Simulation summary

(benzene)(1,3-cyclohexadiene)ruthenium adsorbed on bare W(110), coverage 0.88 per nm², intact by vdW-DF2 (remark: partly dissociated, with a bond stretched by over 18%) → shortest Ru-W bond length between adsorbate and surface 2.43 angstrom
amorphous InGaZnO4 with 6.0 HCl nm⁻² adsorbed on the clean surface, removal of one surface atom as ZnCl2(g), 1.16 nm² slab cell by rev-vdW-DF2//r²SCAN+rVV10 (remark: not checked against measurements; a rebuilt layer, which a real surface needn't reach; an upper bound; one patch of a glass that a learned potential made) → lowest-energy removal cost among the sites examined, any ligands taken off the surface 2.08 eV
amorphous In-Zn-O with In:Zn = 1:2, H atom (of a hydroxyl; nearest O at 0.968 and 2.38 Å; its O has In at 2.22 Å (which has 6 O), In at 2.23 Å (6 O)) at interstitial H (charge -1; as a hydroxyl; nearest metals In at 2.5 Å, In at 2.6 Å, In at 2.8 Å, In at 2.9 Å and In at 3.3 Å) by HSE06 on r²SCAN geometries (remark: such values missed their lab check, which had only other elements; a learned potential made the glass; metals trap two of the electrons, and in HSE06 such forms are almost never as stable as charge +1; includes a lasting rearrangement of the glass) → electric quadrupole coupling constant C_Q of the ²H nucleus 0.306 MHz, electric-field-gradient (EFG) asymmetry η 0.01
amorphous Ga-Zn-O with Ga:Zn = 1:1, O atom (neighbours Ga at 1.82 Å (which has 4 O), Ga at 1.93 Å (5 O), Zn at 1.97 Å (4 O)), pristine, quenched model 6, 1 eV broadening, energies calibrated against the measured ZnO peak by LAK with a full core hole on r²SCAN geometries (remark: not checked against measurements; a learned potential made the glass) → O K-edge XAS peak cross-section (1st of 4 peaks) 0.96 Mb, σ_abs at O K-edge peak 2 of 4 0.86 Mb, σ_abs at the 3rd of 4 O K-edge peaks 0.80 Mb, O K-edge XAS peak cross-section (peak 4 of 4) 0.50 Mb
Cu (Fm-3m), substitutional Ta-S pair (both on Cu sites), separated by 5.06 Å in a supercell with 108 lattice sites, nominal site-to-site distance 5.05 Å, 1 host atom adjacent to both by r2SCAN → d_min(S-Cu) 2.48 angstrom, displacement of S from the ideal lattice site 0.04 angstrom
the transition state for diffusion of N into the Mo(100) surface, 1.3 N atoms/nm², between its most stable site up to 2.15 Å deep and that 2.15 to 4.3 Å deep by rev-vdW-DF2 → vertical offset of N above the highest atoms of the clean substrate -3.85 angstrom, r(N–nearest Mo) 1.95 angstrom, atoms-in-molecules (AIM) charge of nitrogen -1.34 e
Sn-doped SrHfO3 perovskite (4 Sn replacing Hf per 8 f.u.), one stress-free quasi-random supercell, space group: P-1, pseudocubic axes: a ≤ b ≤ c, single domain, temperature: 0 K, strain: fixed by LDA (remark: not checked against measurements) → εr along a between E = −1 and +1 MV/cm 21.1, induced polarization P_ind (1 MV/cm, E ∥ a) 1.78 μC/cm2, stored energy density ∫E dP from 0 to 1 MV/cm along a 0.89 J/cm³
wurtzite AlN (P63mc), vacancy on the N sublattice complexed with a Zn atom occupying an Al lattice site, total magnetic moment 1 μB for q = +1 and 0 μB for q = 0 by HSE06 (remark: such values missed their lab check) → emission linewidth at 0 K for electron capture by the +1 charge state 0.54 eV
MoSe2 multilayer of 5 layers in the AbA BcB CaC BcB AbA stacking order, stacking order: bottom → top, anions: uppercase by optB86b-vdW (remark: not checked against measurements; sensitive to the choice of valence shells) → van der Waals gap between the facing atomic planes of layers 1 and 2 from the bottom 3.167 angstrom, van der Waals gap between the facing atomic planes of layers 2 and 3 from the bottom 3.167 angstrom, van der Waals gap between the facing atomic planes of layers 3 and 4 from the bottom 3.167 angstrom, van der Waals gap between the facing atomic planes of layers 4 and 5 from the bottom 3.167 angstrom
hexagonal GaN, F atom occupying a N lattice site complexed with an As atom occupying a N lattice site, total magnetic moment 1 μB for q = +1 and 0 μB for q = 0 by HISS (remark: one charge is never the lowest (negative U); from an extrapolated curve; such barriers missed their lab check, and real ones can be far lower) → classical h⁺ capture barrier (CCD curve crossing, q_initial = 0) 0.59 eV
amorphous In-Ga-Zn-O (In:Ga:Zn = 1:1:4), O atom (bonded to 1 Ga and 3 Zn; 3.00 Å from the defect) at an O vacancy holding one H (charge -1; as H on metal; the missing O was bonded to 2 Ga and 2 Zn; nearest metals Zn at 1.3 Å, Ga at 1.9 Å, Ga at 2.4 Å, Zn at 2.5 Å and Zn at 2.9 Å) by r2SCAN (remark: such values missed their lab check; a learned potential made the glass; metals trap two of the electrons, and in HSE06 such forms are almost never as stable as charge +1) → electric quadrupole coupling constant C_Q of the O-17 nucleus -3.14 MHz, electric-field-gradient (EFG) asymmetry η 0.47
clean MgO(100) surface, C atom (in C4F5; bonded to 2 F and C) of reacted hexafluorobutadiene (split into C4F5 (on Mg and O) and F (on Mg)), surface coverage 0.71 nm⁻² by PBEsol ΔSCF on r²SCAN+rVV10 geometries (remark: its lab check passed, but had no case like this; other products may be lower; less sure, as electrons probably drifted into a level that the hole pulls down) → C 1s BE (vs. E_vac of the adsorbate-free surface, one-point calibration to experiment) 294.25 eV